Within vdW-DF3-opt2, the point defect Zr_Sc[0] in ScZrSi (#129) (periodic cell with 24 atoms) is found to have a N(E) within ~0.4 eV of EF of 0.831 states/eV per atom.

Within DFT-r2SCAN, the point defect Cd_Sb in Ca4InSb (#123) (1-in-4 replacement) is found to have a N(E) within ~0.4 eV of EF of 0.522 states/eV per atom.